Computed values

crystal  symmetry  functional  formation energy [eV per atom]
orthorhombic Rh2AgZn3  Cmmm  PBEsol  -0.33